Computed values

The reaction ScCl2* + F* + HCl(g) → ScCl3* + HF(g) at a top Sc atom (originally bonded to 5 F) on ScF<sub>3</sub>(100) at its fivefold site (surface unit cell of 1.62 nm²) was studied in ωB97M-V//r²SCAN+rVV10 (remark: not checked against measurements; a state may be metastable), where its energy of reaction for ligand uptake equals 0.30 eV.

Within RPBE//r²SCAN+rVV10, the reaction Sn* + F* + Si(CH3)3(OCH3)(g) → Sn(OCH3)* + SiF(CH3)3(g) at a top Sn atom (originally bonded to 6 F) on (001) SnF<sub>4</sub> (surface unit cell of 1.65 nm²) (remark: not checked against measurements) is found to have an energy of reaction for ligand uptake of -0.34 eV.

The reaction AlI* + F* + HI(g) → AlI2* + HF(g) at a top Al atom (originally bonded to 3 F and 3 O) on surface-fluorinated α-Al<sub>2</sub>O<sub>3</sub>(0001), 10.2 F nm⁻² (rebuilt surface geometry, in-plane cell area 1.37 nm²) was studied in rev-vdW-DF2//r²SCAN+rVV10 (remark: not checked against measurements; a state may be metastable; the starting site has a lower form; the surface has many rebuilt forms, and lower ones may exist), where its energy of reaction for ligand uptake equals 0.36 eV.

Within HSE06-D3(BJ)//r²SCAN+rVV10, the reaction Zr(C2H5)2* + F* + Zn(C2H5)2(g) → Zr(C2H5)3* + ZnF(C2H5)(g) at a top Zr atom (originally bonded to already come out onto the surface, 6.4 Å from its site, and has 6 F) on surface-fluorinated monoclinic ZrO<sub>2</sub>(-111) (F coverage: 18.0 atoms/nm²) (rebuilt surface geometry, in-plane cell area 1.33 nm²) (remark: not checked against measurements; includes a rearrangement of the surface; the surface has many rebuilt forms, and lower ones may exist; the surface is metastable, as it has a lower form) is found to have an energy of reaction for ligand uptake of 1.37 eV.

The reaction Ga(hfac)2* + F* + Hhfac(g) → Ga(hfac)3* + HF(g) at a top Ga atom (originally bonded to 5 F) on glassy GaF<sub>3</sub> (surface unit cell of 1.39 nm²) was studied in HSE06-D3(BJ)//r²SCAN+rVV10 (remark: not checked against measurements; a state may be metastable; crowded by its periodic images; one site of one small amorphous model), where its energy of reaction for ligand uptake equals 1.07 eV.

The reaction MgCl2* + TMEDA(g) → MgCl2(TMEDA)* (TMEDA = tetramethylethylenediamine) at a top Mg atom (originally bonded to 5 O) on pristine MgO(100) surface (surface unit cell of 1.41 nm²) was studied in rev-vdW-DF2//r²SCAN+rVV10 (remark: not checked against measurements; a state may be metastable), where its energy of reaction for ligand uptake equals -0.85 eV.

The reaction Ti(hfac)2* + Hhfac(g) → Ti(hfac)3* + H* (on O) at a top Ti atom (originally bonded to 5 O) on bare anatase TiO2(101) (1.55 nm² cell) was studied in RPBE//r²SCAN+rVV10 (remark: not checked against measurements; a state may be metastable; crowded by its periodic images; the last uptake includes an O atom's return to its site), where its energy of reaction for ligand uptake equals -0.95 eV.

The reaction Pb* + F* + CH4(g) → Pb(CH3)* + HF(g) at a top Pb atom (originally bonded to 7 F) on (111) surface of β-PbF<sub>2</sub> (surface unit cell of 1.35 nm²) was studied in HSE06-D3(BJ)//r²SCAN+rVV10 (remark: not checked against measurements), where its energy of reaction for ligand uptake equals 2.62 eV.

The reaction Hf(acac)3* + F* + Hacac(g) → Hf(acac)4* + HF(g) at a top Hf atom (originally bonded to 6 F) on (100) HfF<sub>4</sub> (surface unit cell of 1.52 nm²) was studied in rev-vdW-DF2//r²SCAN+rVV10 (remark: not checked against measurements; a state may be metastable; crowded by its periodic images), where its energy of reaction for ligand uptake equals 0.78 eV.

The reaction LaI* + F* + HI(g) → LaI2* + HF(g) at a top La atom (originally bonded to 9 F) on (0001) LaF<sub>3</sub> (surface unit cell of 1.33 nm²) was studied in r²SCAN+rVV10 (remark: not checked against measurements), where its energy of reaction for ligand uptake equals -0.13 eV.

Within RPBE//r²SCAN+rVV10, the reaction Y* + F* + Ga(NMe2)3(g) → Y(NMe2)* + GaF(NMe2)2(g) at a top Y atom (originally bonded to 8 F) on (010) YF<sub>3</sub> (surface unit cell of 1.66 nm²) (remark: not checked against measurements) is found to have an energy of reaction for ligand uptake of 1.11 eV.

Within RPBE//r²SCAN+rVV10, the reaction Zn(CH3COO)* + CH3COOH(g) → Zn(CH3COO)2* + H* (on O) at a top Zn atom (originally bonded to 3 O) on bare wurtzite ZnO(10-10) (1.34 nm² cell) (remark: not checked against measurements; a state may be metastable) is found to have an energy of reaction for ligand uptake of -0.64 eV.

Within rev-vdW-DF2//r²SCAN+rVV10, the reaction Al* + F* + Hacac(g) → Al(acac)* + HF(g) at the added Al atom (originally bonded to 5 F) on α-AlF<sub>3</sub>(01-12) decorated with a single added AlF<sub>3</sub> unit (surface unit cell of 1.92 nm²) (remark: not checked against measurements; a state may be metastable) is found to have an energy of reaction for ligand uptake of -0.63 eV.

Within ωB97M-V//r²SCAN+rVV10, the reaction Zr* + F* + CH4(g) → Zr(CH3)* + HF(g) at the added Zr atom (originally bonded to 6 F) on β-ZrF4(100) with one added ZrF4 unit (1.54 nm² cell) (remark: not checked against measurements) is found to have an energy of reaction for ligand uptake of 2.38 eV.

Within RPBE//r²SCAN+rVV10, the reaction Ca* + NH3(g) → Ca(NH3)* at a top Ca atom (originally bonded to 7 F) on (111) CaF<sub>2</sub> (surface unit cell of 1.52 nm²) (remark: not checked against measurements) is found to have an energy of reaction for ligand uptake of -0.31 eV.

Within ωB97M-V//r²SCAN+rVV10, the reaction Ga* + F* + CH3SH(g) → Ga(SCH3)* + HF(g) at a top Ga atom (originally bonded to 3 F and 2 O) on fluorinated beta-Ga<sub>2</sub>O<sub>3</sub>(010), 11.6 F/nm² (surface unit cell of 1.37 nm²) (remark: not checked against measurements; the surface is metastable, as it has a lower form) is found to have an energy of reaction for ligand uptake of -0.86 eV.